Formula	Case	Functional	Remark	Relative energy vs. surface F [eV]
F at a subsurface interstitial site of W(110)	6 F* per cell, areal density 10.5 nm⁻², weakest-binding one moved to its minimum-energy site in the first 2.15 Å under the surface, other F* staying adsorbed	BEEF-vdW on rescaled rev-vdW-DF2 geometries	the same calculation in rev-vdW-DF2 missed its lab check on pure metals	5.18
interstitial fluorine just below the silicon-terminated (10$\bar{1}$2) surface of TaSi$_2$	5 F* per cell, areal density 4.9 nm⁻², weakest-binding one moved to its minimum-energy site in the first 2.15 Å under the surface, other F* staying adsorbed	rev-vdW-DF2	this method missed its lab check on pure metals; a host atom moved far off its site	3.32
subsurface interstitial F under the Si/Ti-terminated C54-TiSi2(131) surface	axes a < b < c, the most weakly bound atom of an adsorbed layer of 9.5 F atoms/nm² (7 per cell), with the others left on the surface, most stable site up to 2.15 Å deep	RPBE on rescaled rev-vdW-DF2 geometries	the same calculation in rev-vdW-DF2 missed its lab check on pure metals; metastable, as a structure with a displaced host atom lies over 1 eV lower; reference state: metastable, as a structure with a displaced host atom lies lower	3.33